With PBEsol, we obtain for monoclinic CrMnO4 (#11) a lattice constant a of 4.628 Å, a lattice constant b of 2.871 Å, a lattice constant c of 9.117 Å, a density of 4.689 g/cm³, a mean distance to the nearest neighbour of 1.879 Å and a β of the conventional cell of 91.40 °.

With PBEsol, we obtain for monoclinic ordered Hf0.5Zr0.25Ti0.25O2 (#3) ((001) biaxial strain, ε = +1%) a lattice constant a of 5.605 Å, a lattice constant b of 5.611 Å, a lattice constant c of 5.812 Å, a density of 6.464 g/cm³, a mean distance to the nearest neighbour of 2.010 Å and a shortest distance from Ti to its first shell of neighbours of 1.972 Å.